First-principles data

Calculations on CH2CCHC(CH2)O(ads) → CH2CCHCCH2(ads) + O(ads) on the Mo(111) surface with harmonic transition-state theory on r2SCAN+rVV10//rev-vdW-DF2 (remark: the same calculation in rev-vdW-DF2 missed its lab check on barriers) yield a log10 of the forward rate coefficient in s⁻¹ at 200 °C of 3.0, a log10 of the forward rate coefficient in s⁻¹ at 300 °C of 4.8, a log10 of the forward rate coefficient in s⁻¹ at 400 °C of 6.1 and a log10 of the reverse rate coefficient in s⁻¹ per surface site at 300 °C, for unit coverages of the reacting species of -0.9.

With harmonic transition-state theory on rev-vdW-DF2, we obtain for RuO3(OH)(ads) → RuO4(ads) + H(ads) on the Ru(10-11) surface (remark: this method missed its lab check on barriers; a bond is so stretched that an adsorbate may be little more than its pieces; the barrier may be far too high, as the path may not begin at the reactant's lowest pose) a log10 of the forward rate coefficient in s⁻¹ at 200 °C of 1.1, a log10 of the forward rate coefficient in s⁻¹ at 300 °C of 3.3 and a log10 of the forward rate coefficient in s⁻¹ at 400 °C of 4.8.

Calculations on the reaction cyclo[C(CH2CH3)(SiH2)CHCHCHCH]* → (EtCp)* + SiH2* on Ni-terminated δ-Ni2Si(100) (axes b < a < c) with harmonic transition-state theory on RPBE//rev-vdW-DF2 yield a log10 of the forward rate coefficient in s⁻¹ at 200 °C of 4.2, a log10 of the forward rate coefficient in s⁻¹ at 300 °C of 5.9, a log10 of the forward rate coefficient in s⁻¹ at 400 °C of 7.1 and a log10 of the reverse rate coefficient in s⁻¹ per surface site at 300 °C, for unit coverages of the reacting species of 3.6.

Calculations on the reaction CoCp2* → Co(cyclo[CCHCHCHCH])(Cp)* + H* on Co/Si-terminated CoSi(100) with harmonic transition-state theory on rev-vdW-DF2 (remark: this method missed its lab check on barriers) yield a log10 of the forward rate coefficient in s⁻¹ at 200 °C of 11.4, a log10 of the forward rate coefficient in s⁻¹ at 300 °C of 11.6, a log10 of the forward rate coefficient in s⁻¹ at 400 °C of 11.7, a log10 of the reverse rate coefficient in s⁻¹ per surface site at 300 °C, for unit coverages of the reacting species of 1.1 and a log10 γ at 300 °C, γ = reaction probability per gas-surface collision of 0.0.

Calculations on the reaction SiSiSi* → Si2* + Si* on Rh(211) with harmonic transition-state theory on r2SCAN+rVV10//rev-vdW-DF2 (remark: the same calculation in rev-vdW-DF2 missed its lab check on barriers; an adsorbate's atoms are at most weakly bonded to each other; the barrier may be too low, as DFT didn't follow the whole path; the slab's lower magnetic state isn't used) yield a log10 of the forward rate coefficient in s⁻¹ at 200 °C of 6.1, a log10 of the forward rate coefficient in s⁻¹ at 300 °C of 7.3, a log10 of the forward rate coefficient in s⁻¹ at 400 °C of 8.1 and a log10 of the reverse rate coefficient in s⁻¹ per surface site at 300 °C, for unit coverages of the reacting species of 4.8.

Calculations on SiF2CH3(ads) → SiFCH3(ads) + F(ads) on the Ir(111) surface with harmonic transition-state theory on r2SCAN+rVV10//rev-vdW-DF2 (remark: the same calculation in rev-vdW-DF2 missed its lab check on barriers) yield a log10 of the forward rate coefficient in s⁻¹ at 200 °C of -2.4, a log10 of the forward rate coefficient in s⁻¹ at 300 °C of 0.2, a log10 of the forward rate coefficient in s⁻¹ at 400 °C of 2.1 and a log10 of the reverse rate coefficient in s⁻¹ per surface site at 300 °C, for unit coverages of the reacting species of 9.1.

With harmonic transition-state theory on optB88-vdW//rev-vdW-DF2, we obtain for the reaction CHOH* → HCO* + H* on Al-terminated RuAl(100) (remark: the same calculation in rev-vdW-DF2 missed its lab check on barriers) a log10 of the forward rate coefficient in s⁻¹ at 200 °C of 7.4, a log10 of the forward rate coefficient in s⁻¹ at 300 °C of 8.4, a log10 of the forward rate coefficient in s⁻¹ at 400 °C of 9.1 and a log10 of the reverse rate coefficient in s⁻¹ per surface site at 300 °C, for unit coverages of the reacting species of -1.4.

Calculations on the reaction MoO2(NH3)Br2* → MoO2Br2* + NH3* on Mo/N-terminated β-Mo2N(001) with harmonic transition-state theory on optB88-vdW//rev-vdW-DF2 (remark: the same calculation in rev-vdW-DF2 missed its lab check on barriers) yield a log10 of the forward rate coefficient in s⁻¹ at 200 °C of 5.2, a log10 of the forward rate coefficient in s⁻¹ at 300 °C of 6.7 and a log10 of the forward rate coefficient in s⁻¹ at 400 °C of 7.8.

Calculations on HCO_ad → CO_ad + H_ad on the (010) facet of ScSi terminated by both Sc and Si (axis lengths c < a < b) with harmonic transition-state theory on r2SCAN+rVV10//rev-vdW-DF2 (remark: the same calculation in rev-vdW-DF2 missed its lab check on barriers; the program warned about an electronic state) yield a log10 of the forward rate coefficient in s⁻¹ at 200 °C of 6.8, a log10 of the forward rate coefficient in s⁻¹ at 300 °C of 8.0, a log10 of the forward rate coefficient in s⁻¹ at 400 °C of 8.8 and a log10 of the reverse rate coefficient in s⁻¹ per surface site at 300 °C, for unit coverages of the reacting species of 7.3.

Calculations on Cl loss from SiClF* to give SiF* and Cl* on Si-terminated C49-TiSi2(021) (a axis shortest, b axis longest) with harmonic transition-state theory on r2SCAN+rVV10//rev-vdW-DF2 (remark: the same calculation in rev-vdW-DF2 missed its lab check on barriers) yield a log10 of the forward rate coefficient in s⁻¹ at 200 °C of 4.9, a log10 of the forward rate coefficient in s⁻¹ at 300 °C of 6.3, a log10 of the forward rate coefficient in s⁻¹ at 400 °C of 7.2 and a log10 of the reverse rate coefficient in s⁻¹ per surface site at 300 °C, for unit coverages of the reacting species of 1.3.

With harmonic transition-state theory on optB88-vdW//rev-vdW-DF2, we obtain for the reaction Al(Me-amd)Cl* → Al(Me-amd)* + Cl* on Al-terminated θ-CuAl2(001) (Me-amd: N,N'-dimethylacetamidinate) (remark: the same calculation in rev-vdW-DF2 missed its lab check on barriers) a log10 of the forward rate coefficient in s⁻¹ at 200 °C of 4.5, a log10 of the forward rate coefficient in s⁻¹ at 300 °C of 6.0, a log10 of the forward rate coefficient in s⁻¹ at 400 °C of 7.0 and a log10 of the reverse rate coefficient in s⁻¹ per surface site at 300 °C, for unit coverages of the reacting species of 9.1.

Calculations on the reaction Si3H8* → SiH3SiH2* + SiH3* on Si-terminated tetragonal MoSi2(112) precovered with 16.9 Si per nm² (simulation cell of 1.24 nm² in the surface plane) with harmonic transition-state theory on rev-vdW-DF2 (remark: this method missed its lab check on clean surfaces' barriers; the surface itself rearranges; the layer rearranges into a lower form than its reference; the layer has a lower arrangement that the search missed; counts from the reactant's rearranged layer) yield a log10 of the forward rate coefficient in s⁻¹ at 200 °C of 4.6, a log10 of the forward rate coefficient in s⁻¹ at 300 °C of 6.0, a log10 of the forward rate coefficient in s⁻¹ at 400 °C of 6.9 and a log10 of the reverse rate coefficient in s⁻¹ per surface site at 300 °C, for unit coverages of the reacting species of -6.0.

Calculations on the decomposition of surface-bound CH3NCH to surface-bound CH3N and CH on silicon-terminated Mo3Si(110) with harmonic transition-state theory on RPBE//rev-vdW-DF2 yield a log10 of the forward rate coefficient in s⁻¹ at 200 °C of 4.0, a log10 of the forward rate coefficient in s⁻¹ at 300 °C of 5.7, a log10 of the forward rate coefficient in s⁻¹ at 400 °C of 6.9 and a log10 of the reverse rate coefficient in s⁻¹ per surface site at 300 °C, for unit coverages of the reacting species of 3.1.

Calculations on the reaction SiN(CH3)2* → N(CH3)2* + Si* on Si-terminated TiSi(210) (axes b < c < a) with harmonic transition-state theory on RPBE//rev-vdW-DF2 yield a log10 of the forward rate coefficient in s⁻¹ at 200 °C of 5.6, a log10 of the forward rate coefficient in s⁻¹ at 300 °C of 7.0, a log10 of the forward rate coefficient in s⁻¹ at 400 °C of 8.0 and a log10 of the reverse rate coefficient in s⁻¹ per surface site at 300 °C, for unit coverages of the reacting species of 9.1.

Calculations on the reaction AlCpI* → Al(Cp)* + I* on Al-terminated γ-TiAl(110) with harmonic transition-state theory on optB88-vdW//rev-vdW-DF2 (remark: the same calculation in rev-vdW-DF2 missed its lab check on barriers) yield a log10 of the forward rate coefficient in s⁻¹ at 200 °C of 11.7, a log10 of the forward rate coefficient in s⁻¹ at 300 °C of 11.8, a log10 of the forward rate coefficient in s⁻¹ at 400 °C of 11.9 and a log10 of the reverse rate coefficient in s⁻¹ per surface site at 300 °C, for unit coverages of the reacting species of 12.6.